First-principles data

Calculations on VN in P$\bar{6}$m2 (in the TaN lattice) with vdW-DF-cx yield a Fermi-surface average of v$_F$ of 2.106 10⁵ m/s.
With DFT-PBE, we obtain for RuCoAl$_2$ in Fm$\bar{3}$m a Fermi-surface average of v$_F$ of 4.778 10⁵ m/s, a polarization-averaged intraband plasma energy of 5.597 eV and a product of resistivity and electron mean free path, averaged over directions of 10.24 10⁻¹⁶ Ω m².
With DFT-PBEsol, we obtain for HfCrN2 in P-6m2 (on the lattice of HfTiN2) (remark: doubtful) a Fermi-surface average of v$_F$ of 2.715 10⁵ m/s.
With DFT-PBEsol, we obtain for L12 Cu$_3$Ag in Pm$\bar{3}$m (biaxially strained by +2% in the (001) plane, cell otherwise fixed) (remark: doubtful) a Fermi-surface average of v$_F$ of 8.514 10⁵ m/s.
Calculations on SiSn in P$\bar{3}$m1 with DFT-PBE yield a Fermi-surface average of v$_F$ of 4.405 10⁵ m/s, a VRH shear modulus G of 21.97 GPa, a Young's modulus E in the Hill approximation of 57.19 GPa, a C$_{11}$ of 69.48 GPa, a C$_{12}$ of 36.26 GPa and a C$_{13}$ of 29.39 GPa.
With DFT-PBEsol, we obtain for HfTiN2 in P-6m2 (remark: doubtful) a Fermi-surface average of v$_F$ of 4.429 10⁵ m/s.
Calculations on EuAg$_3$ in Fm$\bar{3}$m with DFT-PBEsol yield a Fermi-surface average of v$_F$ of 2.533 10⁵ m/s and a largest on-site spin moment of 6.499 μB.
With DFT (r2SCAN), we obtain for ZrNbMo$_2$ in P2/m (remark: doubtful) a Fermi-surface average of v$_F$ of 4.507 10⁵ m/s.